Computed values

We ran Stillinger-Weber (force field) on ordered ZnSe0.5S0.5 (P3m1, no. 156) (P3m1-ordered, unlike-pair fraction 38%) and found that its energy measured from that of the P3m1 ordering with an unlike-pair fraction of 25% is 1.122 meV per atom.
We ran DFT-PBE on Cd2STe (P3m1) (P3m1 order with 38% unlike pairs) (remark: doubtful: it includes the strain energy of another functional's geometry) and found that its energy measured from that of the P3m1 ordering with an unlike-pair fraction of 25% is 2.155 meV per atom.
When In2PSb (P3m1) (P3m1 order with 12% unlike pairs) is calculated with revPBE (remark: doubtful: it includes the strain energy of another functional's geometry), the energy measured from that of the P3m1 ordering with an unlike-pair fraction of 25% is -1.520 meV per atom.
We ran DFT-r2SCAN on GaAlN2 (P3m1) (P3m1 order with 12% unlike pairs) (remark: doubtful: it includes the strain energy of another functional's geometry) and found that its energy measured from that of the P3m1 ordering with an unlike-pair fraction of 25% is -0.075 meV per atom.
We ran Stillinger-Weber (force field) on ordered Cd0.5Zn0.5S (P63mc, no. 186) (P3m1-ordered, unlike-pair fraction 50%) and found that its energy measured from that of the P3m1 ordering with an unlike-pair fraction of 25% is 0.366 meV per atom.
We ran GFN1-xTB (tight binding) on ordered In0.5Ga0.5N (P3m1, no. 156) (P3m1-ordered, unlike-pair fraction 12%) and found that its energy measured from that of the P3m1 ordering with an unlike-pair fraction of 25% is 16.74 meV per atom.
When PtSSe (P3m1, no. 156) (P3m1-ordered, unlike-pair fraction 38%) is calculated with MACE-MPA-0+D3(BJ) (machine-learned potential), the energy measured from that of the P3m1 ordering with an unlike-pair fraction of 25% is -10.59 meV per atom.
When HfSiC2 (P3m1) (P3m1 order with 12% unlike pairs) is calculated with optB88-vdW, the energy measured from that of the P3m1 ordering with an unlike-pair fraction of 25% is -33.70 meV per atom.
When Cd2SSe (P3m1) (P3m1 order with 12% unlike pairs) is calculated with PET-MAD-S 1.6 (machine-learned potential), the energy measured from that of the P3m1 ordering with an unlike-pair fraction of 25% is -0.480 meV per atom.
We ran PBE+D3(BJ) on ordered InTe0.5Se0.25S0.25 (P3m1, no. 156) (P3m1-ordered, unlike-pair fraction 0%) and found that its energy measured from that of the P3m1 ordering with an unlike-pair fraction of 25% is -1.571 meV per atom.
We ran DFT-PBEsol on ordered Sn0.5Si0.5C (P63mc, no. 186) (P3m1-ordered, unlike-pair fraction 50%) and found that its energy measured from that of the P3m1 ordering with an unlike-pair fraction of 25% is -8.678 meV per atom.
When TiSiC2 (P63mc, no. 186) is calculated with DFT-PBEsol (remark: doubtful: it includes the strain energy of another functional's geometry), the energy measured from that of the P3m1 ordering with an unlike-pair fraction of 25% is 54.65 meV per atom.
When HfSSe (P3m1, no. 156) (P3m1-ordered, unlike-pair fraction 50%) is calculated with PET-MAD-S 1.6+D3(BJ) (machine-learned potential), the energy measured from that of the P3m1 ordering with an unlike-pair fraction of 25% is -0.225 meV per atom.
When ordered InTe0.25Se0.5S0.25 (P3m1, no. 156) (P3m1-ordered, unlike-pair fraction 0%) is calculated with PET-MAD-S 1.6 (machine-learned potential) (remark: doubtful: it includes the strain energy of another functional's geometry), the energy measured from that of the P3m1 ordering with an unlike-pair fraction of 25% is -1.092 meV per atom.
We ran DFT-PBEsol on ordered Hg0.5Zn0.5Se (P3m1, no. 156) (P3m1-ordered, unlike-pair fraction 12%) and found that its energy measured from that of the P3m1 ordering with an unlike-pair fraction of 25% is -1.168 meV per atom.